Task: estimate the r²SCAN+rVV10 result for the reaction Si2H6(g) → SiH3* + SiH3* (dissociative adsorption; SiH3 goes to the Si atom and SiH3 to the Ge atom) at the two atoms of one dimer (bare Si and bare Ge) on otherwise H-covered Si0.75Ge0.25(001)-2×1, strained to the lattice of Si (−1.0%) (2.36 nm² cell) (remark: not checked against measurements; one random arrangement of the alloy).
Answer: adsorption energy before reaction (negative if bound) -0.49 eV and energy of reaction, from isolated reactants to product -2.39 eV

Q: What does optB88-vdW//rev-vdW-DF2 give for CO2 on the Si-terminated PtSi(011) surface (axes b < a < c) (remark: the same calculation in rev-vdW-DF2 missed its lab check)?
A: The E_ads (negative if bound) is -0.52 eV and the ΔE_form with H2O, CH4 and H2 gases as the energy reference is 1.35 eV.

Q: What does DFT-r2SCAN give for Pd on Si's site in zinc-blende SiGe in F-43m (an ordered alloy, net spin 1 μB at charge +1 and 0 μB at charge 0) (remark: the same atoms are lower as another defect; the spin is unsure; such barriers missed their lab check, and real ones can be far lower)?
A: The Marcus-theory energy barrier to hole capture, initial charge 0 is 0.01 eV.

Task: estimate the r²SCAN with HSE06 band edges result for Al replacing Hf (Al_Hf) in ordered Hf0.5Zr0.5O2 in P21, monoclinic (ordered alloy) (remark: such peaks were too low in GaN; this method missed its lab check on levels).
Answer: emission maximum assuming radiative electron capture by a center of charge 0 3.29 eV